LAK on r2SCAN geometries run on indium zinc oxide (amorphous, 5 In per 1 Zn), O atom (bonded to 3 In and 1 Zn; 3.90 Å from the defect) at interstitial H (charge -1; as H on metal; nearest metals In at 1.8 Å, In at 2.3 Å, In at 2.5 Å, In at 3.1 Å and In at 3.1 Å) (remark: such values missed their lab check; a learned potential made the glass; usually not the lowest form at this charge; includes a lasting rearrangement of the glass) finished: ¹⁷O quadrupole coupling constant (C_Q) = 3.42 MHz
HSE06 on r2SCAN geometries run on amorphous In-Zn oxide (In:Zn = 2:1), O atom (bonded to 3 In; 2.77 Å from the defect) at an O vacancy (charge +2; the missing O was bonded to 3 In and 1 Zn; nearest metals In at 2.3 Å, In at 2.3 Å, In at 2.6 Å, Zn at 2.7 Å and In at 3.3 Å) (remark: such values missed their lab check; a learned potential made the glass; includes a lasting rearrangement of the glass) finished: ¹⁷O quadrupole coupling constant (C_Q) = 6.11 MHz
LAK on r2SCAN geometries run on gallium zinc oxide (amorphous, 2 Ga per 1 Zn), O atom (bonded to 3 Ga and 1 Zn; 3.02 Å from the defect) at an O vacancy (charge 0; the missing O was bonded to 3 Ga; nearest metals Ga at 1.5 Å, Ga at 1.9 Å, Ga at 2.2 Å, Ga at 3.1 Å and Zn at 3.4 Å) (remark: such values missed their lab check; a learned potential made the glass; includes a lasting rearrangement of the glass) finished: ¹⁷O quadrupole coupling constant (C_Q) = -1.94 MHz
LAK on r2SCAN geometries run on gallium zinc oxide (amorphous, 1 Ga per 1 Zn), O atom (bonded to 2 Ga and 1 Zn; 3.54 Å from the defect) at an O vacancy with one H 2.5 Å away (charge -1; as H on metal; the missing O was bonded to 1 Ga and 2 Zn; the metals nearest to the vacant site are Ga at 1.6 Å, Zn at 1.7 Å, Zn at 2.2 Å, Ga at 2.9 Å and Ga at 3.3 Å) (remark: such values missed their lab check; a learned potential made the glass; metals trap two of the electrons) finished: ¹⁷O quadrupole coupling constant (C_Q) = 3.69 MHz
LAK on r2SCAN geometries run on amorphous In-Ga oxide (In:Ga = 1:1), O atom (neighbours Ga at 1.97 Å (which has 6 O), In at 2.14 Å (6 O), In at 2.23 Å (6 O), In at 2.47 Å (5 O); 3.54 Å from the defect) at an O vacancy holding one H (charge -1; as H on metal; the missing O was bonded to 3 In and 1 Ga; nearest metals Ga at 1.7 Å, In at 2.0 Å, In at 2.4 Å, In at 2.7 Å and In at 2.9 Å) (remark: such values missed their lab check; a learned potential made the glass; the structure isn't a minimum in HSE06; it may ionize in a larger cell; metals trap two of the electrons, and in HSE06 such forms are almost never as stable as charge +1; the sign means little, as η is near 1) finished: ¹⁷O quadrupole coupling constant (C_Q) = 2.84 MHz, EFG asymmetry parameter η = 0.89
HSE06 on r2SCAN geometries run on amorphous In-Zn oxide (In:Zn = 1:2), O atom (bonded to 4 Zn; 3.46 Å from the defect) at an O vacancy (charge 0; the missing O was bonded to 2 In and 2 Zn; nearest metals In at 1.7 Å, Zn at 2.1 Å, Zn at 2.4 Å, In at 2.6 Å and Zn at 3.2 Å) (remark: such values missed their lab check; a learned potential made the glass; it may ionize in a larger cell) finished: ¹⁷O quadrupole coupling constant (C_Q) = -3.40 MHz
HSE06 on r2SCAN geometries run on InGaZnO4 in the amorphous phase, O atom (bonded to 4 Zn; 2.85 Å from the defect) at an O vacancy with one H 2.2 Å away (charge -1; as H on metal; the missing O was bonded to 1 Ga and 2 Zn; the metals nearest to the vacant site are Zn at 1.6 Å, Ga at 1.7 Å, Zn at 1.7 Å, Zn at 2.7 Å and Zn at 3.3 Å) (remark: such values missed their lab check; a learned potential made the glass; it may ionize in a larger cell; metals trap two of the electrons, and in HSE06 such forms are almost never as stable as charge +1) finished: ¹⁷O quadrupole coupling constant (C_Q) = -1.44 MHz
HSE06 on r2SCAN geometries run on a-In–Ga–Zn–O with cation ratio In:Ga:Zn = 3:2:1, O atom (bonded to 2 In and 1 Ga; 3.57 Å from the defect) at an O vacancy holding one H (charge -1; as H on metal; the missing O was bonded to 2 In, 1 Ga and 1 Zn; nearest metals Ga at 1.6 Å, In at 2.1 Å, In at 2.2 Å, Zn at 2.9 Å and Zn at 3.0 Å) (remark: such values missed their lab check; a learned potential made the glass; it may ionize in a larger cell; metals trap two of the electrons, and in HSE06 such forms are almost never as stable as charge +1) finished: ¹⁷O quadrupole coupling constant (C_Q) = 5.81 MHz
LAK on r2SCAN geometries run on indium gallium oxide (amorphous, 1 In per 2 Ga), O atom (bonded to 1 In and 2 Ga; 3.34 Å from the defect) (the lower in coupling of 2 such) at an O vacancy (charge 0; the missing O was bonded to 3 In and 1 Ga; nearest metals In at 1.7 Å, Ga at 2.1 Å, In at 2.3 Å, In at 2.4 Å and Ga at 3.0 Å) (remark: such values missed their lab check; a learned potential made the glass; the sign means little, as η is near 1) finished: ¹⁷O quadrupole coupling constant (C_Q) = -3.06 MHz
LAK on r2SCAN geometries run on amorphous In-Ga-Zn oxide (In:Ga:Zn = 1:4:1), O atom (bonded to 3 Ga; 2.71 Å from the defect) at interstitial H (charge +1; as a hydroxyl; nearest metals Ga at 2.3 Å, In at 2.5 Å, In at 2.5 Å, Ga at 2.6 Å and Ga at 2.8 Å) (remark: such values missed their lab check; a learned potential made the glass) finished: ¹⁷O quadrupole coupling constant (C_Q) = 5.86 MHz
LAK on r2SCAN geometries run on amorphous In-Zn oxide (In:Zn = 1:5), O atom (bonded to 1 In and 3 Zn; 3.73 Å from the defect) at an O vacancy (charge +2; the missing O was bonded to 2 In and 2 Zn; nearest metals In at 2.2 Å, Zn at 2.2 Å, In at 2.4 Å, Zn at 2.5 Å and Zn at 3.2 Å) (remark: such values missed their lab check; a learned potential made the glass; the structure isn't a minimum in HSE06) finished: ¹⁷O quadrupole coupling constant (C_Q) = 1.83 MHz
r2SCAN with semicore states run on a-In–Ga–Zn–O with cation ratio In:Ga:Zn = 2:3:1, O atom (bonded to 1 In and 2 Ga at 1.83 to 2.16 Å), sample 7, generated by quenching, no defect introduced (remark: such values missed their lab check; a learned potential made the glass) finished: ¹⁷O quadrupole coupling constant (C_Q) = 5.65 MHz